Calculated properties

[GFN1-xTB (tight binding)] Ga6AlN7 in R3m: bulk elastic modulus = 98 GPa